Calculated properties

Within DFT-PBEsol, Ru2WZn (Fm-3m) is found to have a density of states N(E) averaged over approximately EF ± 0.2 eV of 0.159 states/eV per atom, an average Fermi velocity of 4.982 10⁵ m/s, a Hill-averaged shear modulus GH of 120.4 GPa, a VRH Young's modulus of 316.7 GPa, a C11 of 414.8 GPa and a C12 of 219.7 GPa.
CdIn2Sc (P4/mmm) (on the lattice of ScZnIn2) was studied in DFT-PBEsol, where its density of states N(E) averaged over approximately EF ± 0.2 eV equals 0.332 states/eV per atom and its average Fermi velocity equals 7.522 10⁵ m/s.